{"formula": "Bi2 Ca1 Mn2", "sg": "P2₁/m", "xc": "r2SCAN+rVV10", "density [g/cm³]": 7.26, "energy above competing phases [meV/atom]": 28, "cohesive energy [eV/atom]": 3.23}
{"formula": "orthorhombic CaGe₂O₅", "case": "start: r²SCAN", "xc": "GW (G0W0@r2SCAN)", "computed band gap [eV]": 5.86}
{"formula": "Lu2Hf2O7", "sg": "C2/m", "case": "interstitial Al", "xc": "the study of a defect (r2SCAN, against HSE06's band edges)", "defect's formation energy in mid-gap, under the growth that favours it [eV]": -1.11, "interstitial's formation energy in mid-gap, from its element [eV]": -1.50}
{"formula": "rock-salt HfC", "sg": "Fm-3m", "case": "(100) surface", "xc": "r2SCAN", "work function [eV]": 4.13, "expt.": "work function = 3.26 eV (single crystal, (100) face, emitter tip, from Fowler-Nordheim slope and energy distribution, field emission)"}
{"formula": "Ca1 N2 Nb1", "sg": "R-3m", "xc": "r2SCAN", "shear modulus [GPa]": 147, "Young's modulus [GPa]": 357}
{"formula": "Ge4 Hf4 Ni1 (20-1)", "sg": "C2/m", "case": "spin-unpolarized", "xc": "r2SCAN", "work function [eV]": 4.43}
{"formula": "O9 Sb2 Si3", "sg": "P6₃/m", "xc": "the study of doping limits (r2SCAN+rVV10, against HSE06's band edges)", "p-type doping limit above the valence-band top [eV]": 0.58}
{"formula": "Cu16 Ni1 O32 Y7", "sg": "P1", "xc": "r2SCAN+U", "formation energy [eV/atom]": -1.77}
{"formula": "Ca1 Sb1 Se4 Y1", "sg": "P2/m", "xc": "r2SCAN+rVV10", "volume [Å³/atom]": 28.0}
{"formula": "Al1 In1 O3", "sg": "P6₃/mmc", "xc": "the study of doping limits (r2SCAN, against HSE06's band edges)", "n-type doping limit below the conduction-band bottom [eV]": -0.65, "p-type doping limit above the valence-band top [eV]": 0.76, "lower doping limit [eV]": -0.65}
{"formula": "Er1 Si1 (001)", "sg": "Pnma", "xc": "r2SCAN", "work function [eV]": 3.32}
{"formula": "Se3 Sn1 (111)", "sg": "Cmcm", "xc": "r2SCAN+rVV10", "surface energy [J/m2]": 0.13}
{"formula": "In3 N2 Y9", "sg": "P-3m1", "xc": "r2SCAN+rVV10", "formation energy [eV/atom]": -0.94}
{"formula": "ErFeB", "sg": "P4/nmm", "xc": "r2SCAN+rVV10", "exfoliation energy [meV/Å²]": 115.7, "exfoliation energy without the dispersion term [meV/Å²]": 96.26}
{"formula": "Al15 Ge8 Mg8 N32 Sc1", "sg": "I-4", "xc": "r2SCANh", "computed band gap with spin-orbit coupling [eV]": 4.74, "density [g/cm³]": 3.92, "energy above competing phases [meV/atom]": 57}
{"formula": "Sc2TiN3", "sg": "C2/m", "case": "element: Ti", "xc": "r2SCAN, harmonic", "lowest optical phonon at Γ (negative if imaginary) by r2SCAN [cm⁻¹]": 209, "highest phonon at Γ without the LO shift by r2SCAN [cm⁻¹]": 650, "lowest phonon among the waves that double the cell (negative if imaginary) by r2SCAN [cm⁻¹]": 149, "most imaginary phonon (negative, or 0 if there is none) by r2SCAN [cm⁻¹]": 0, "top of the phonon spectrum by r2SCAN [cm⁻¹]": 651, "mean phonon frequency by r2SCAN [cm⁻¹]": 393}
{"formula": "Ga2 Ge1 O5", "sg": "P-1", "xc": "r2SCAN+rVV10", "volume [Å³/atom]": 10.4}
{"formula": "Cd1 Ga1 P1 S1", "sg": "R3m", "xc": "r2SCANh", "magnetic moment [μB/atom]": 0.00}
{"formula": "Ga1 Hf2 N1 Zr1", "sg": "Cmcm", "xc": "r2SCAN+rVV10", "magnetic moment [μB/atom]": 0.00}
{"formula": "In1 Y2 Zn16 (01-12)", "sg": "R3m", "xc": "r2SCAN", "surface energy [J/m2]": 1.19}
{"formula": "In2 Mg3 O6", "sg": "Pmc2₁", "xc": "HSE06", "computed least direct gap [eV]": 3.68}
{"formula": "Ge4 Ta3 Zr2", "sg": "Pnma", "xc": "r2SCAN", "formation energy [eV/atom]": -0.68}
{"formula": "Cu3 Pt4 Si1 (114)", "sg": "I4/mmm", "xc": "r2SCAN", "remark": "on (114), with the saddle 0.70 eV below the gas", "barrier to splitting gaseous H2S in r2SCAN [eV]": 0.00}
{"formula": "Ag2 Hf1 S3", "sg": "Cmce", "xc": "r2SCAN", "formation energy [eV/atom]": -0.96}